Calculated properties

* Si2VZr2 (100) (P4/mbm, No. 127), 9.9 Å thick: PBEsol surface energy 2.6 J/m2
* Al4NiPt2 (10-10) (R-3m, No. 166), 6.0 Å thick: vdW-DF3-opt2 (remark: doubtful: it includes the strain energy of another functional's geometry) surface energy 1.8 J/m2
* Au4CuGa (Cmmm, No. 65): PET-MAD-S 1.6 (machine-learned potential) energy of formation -0.1 eV/atom
* CoMnS3 (P21/m), (100) surface, 11.3 Å film: MACE-MPA-0 (machine-learned potential) surface energy 0.4 J/m2
* C5OZr6 (010) (C2/m, No. 12), 14.8 Å thick: PBEsol work function 3.6 eV
* AgO8P3 (110) (C2/m, No. 12), 4.1 Å thick: PBEsol ionization energy 6.9 eV
* Al3Ru2 (I4/mmm, No. 139), Si substituting for Ru (Si_Ru), 1 out of 10: PBEsol substitution energy 2.1 eV
* Co3Fe3Ni2 (Fmmm, No. 69): AM05 calculated band gap 0.0 eV
* ordered Mg0.25Hg0.5Zn0.25S (11-20) (R3m, No. 160), 6.0 Å thick: HISS calculated smallest direct gap 3.066 eV
* Ir4P2Sb2ScTa2Y (Pm, No. 6): PBEsol mean electron mass 0.32 m_e
* MnCoZn2 (I4/mmm), (100) surface, 3.6 Å film: r2SCAN mean distance to the nearest neighbour 2.545 Å, distance between the film's outermost nuclei 2.159 Å, shortest distance between two atoms 2.527 Å
* Mo5RuAl2 (P-4m2), neutral Al-on-Mo antisite (site 1 of 2), 32-atom cell: r2SCAN+rVV10 density of states within about 0.4 eV of the Fermi level 0.504 states/eV per atom